formula & space group & system & theory & remark & Griffith K_Ic for the least tough crack-front direction [MPa m^0.5] & mode I critical stress intensity factor from the Griffith criterion, maximized over crack-front directions [MPa m^0.5] \\
\hline
orthorhombic zirconium disilicide & Cmcm, No. 63 & cleavage along the (101) plane, C49-type, lattice parameters ordered c < a < b & r2SCAN & this method missed its lab check; may depend on the slab's thickness; leaves out plastic flow and lattice trapping & 0.94 & 0.95 \\
orthorhombic nickel trialuminide & Pnma, No. 62 & cleavage along the (001) plane, orthorhombic Fe3C-type, setting with c < a < b & r2SCAN & this method missed its lab check; leaves out plastic flow and lattice trapping & 0.74 & 0.76 \\
orthorhombic hafnium oxide & Pca21, No. 29 & cleavage along the (100) plane, polar orthorhombic structure, axes b < c < a & r2SCAN & this method missed its lab check; may depend on the slab's thickness; leaves out plastic flow and lattice trapping & 1.05 & 1.11 \\
monoclinic gallium oxide & C2/m, No. 12 & cleavage along the (101) plane, monoclinic β-gallia structure, cell with a > c > b and β = 104° & r2SCAN & this method missed its lab check; may depend on the slab's thickness; the clean faces are a reconstruction, which may need heat to form; leaves out plastic flow and lattice trapping & 0.85 & 0.88 \\